Computed values

[r2SCAN+rVV10] wurtzite Al0.67Sc0.33N with Ti on 18.8% of the cation sites and compensating vacancies on 6.25% of the cation sites, stress-free, one quasi-random Al20Sc16Ti9N48 cell, single domain (remark: not checked against measurements): C11 = 273 GPa, C12 = 174 GPa, C13 = 141 GPa, C33 = 121 GPa, C44 = 123 GPa
[HSE] wurtzite AlN with Be on 6.25% of the cation sites and compensating vacancies on 2.08% of the N sites, cell and ions relaxed to zero stress, one Al45Be3N47 SQS cell, single ferroelectric domain (remark: not checked against measurements): C11 = 379 GPa, C12 = 134 GPa, C13 = 107 GPa, C33 = 354 GPa, C44 = 116 GPa
[r²SCAN] polar orthorhombic (Pca21) ZrO2 with Sc on 12.5% of the cation sites and F on 6.25% of the anion sites, stress-free, one quasi-random Zr28Sc4O60F4 cell, single domain, axis 1 the long one and 3 along the polarization as counted from fluorite (remark: not checked against measurements): C11 = 344 GPa, C22 = 369 GPa, C33 = 370 GPa, C23 = 123 GPa, C13 = 96 GPa, C12 = 130 GPa
[GGA-PBEsol] vacancy-compensated Ni-doped Pca2₁ HfO2, Ni on 3.12% of cation sites and vacancies on 1.56% of O sites, σ = 0, Hf31NiO63 SQS (one configuration), monodomain, direction 1 = longest axis, direction 3 = +P defined from the fluorite structure (remark: not checked against measurements): C11 = 369 GPa, C22 = 380 GPa, C33 = 380 GPa, C23 = 129 GPa, C13 = 116 GPa, C12 = 145 GPa
[r²SCAN] wurtzite AlN with Sc on 33.3% of the cation sites, (0001) film at 0% biaxial strain, one quasi-random Al32Sc16N48 cell, single domain (remark: not checked against measurements): C11 = 313 GPa, C12 = 148 GPa, C13 = 132 GPa, C33 = 213 GPa, C44 = 103 GPa
[r²SCAN] polar orthorhombic (Pca21) Hf0.5Zr0.5O2 with Ga on 12.5% of the cation sites and Ta on 12.5% of the cation sites, stress-free, one quasi-random Hf12Zr12Ga4Ta4O64 cell, single domain, axis 1 the long one and 3 along the polarization as counted from fluorite (remark: not checked against measurements; the polar phase is strongly distorted): C11 = 181 GPa, C22 = 348 GPa, C33 = 354 GPa, C23 = 119 GPa, C13 = 40 GPa, C12 = 83 GPa
[r²SCAN] orthorhombic Pca2₁ ZrO2 with Ce on 6.25% of cation sites, the dopants ordered in consecutive neighbouring cation planes perpendicular to the polar phase's b axis, cell and ions relaxed to zero stress, Zr30Ce2O64 cell, single-domain state, 1 along the long axis, 3 along P measured from the fluorite phase (remark: not checked against measurements): C11 = 342 GPa, C22 = 379 GPa, C33 = 370 GPa, C23 = 126 GPa, C13 = 103 GPa, C12 = 135 GPa
[r2SCAN+rVV10] wurtzite AlN co-doped with Ca (12.5% of cation sites) and Sn (12.5% of cation sites), cell and ions relaxed to zero stress, one Al36Ca6Sn6N48 SQS cell, single ferroelectric domain (remark: not checked against measurements): C11 = 310 GPa, C12 = 128 GPa, C13 = 106 GPa, C33 = 286 GPa, C44 = 91 GPa